First-principles data

compound & system & functional & remark & ΔH relative to AbA BcB [meV per unit cell] & perpendicular distance between facing atomic planes of neighbouring layers [angstrom] & ΔV (top vacuum − bottom vacuum) [mV] \\
\hline
a bilayer of MoSSe (S-Mo-Se from the bottom) on MoSSe (Se-Mo-S from the bottom) with its upper layer shifted 5/12 of the cell's long diagonal from AbA AbA stacking & under a vertical pressure of 4 GPa, sites lettered from the bottom, anions in capitals, AbA BcB is at 1/3 & r2SCAN+rVV10 & not checked against measurements & 21.32 & 2.783 & -79.8 \\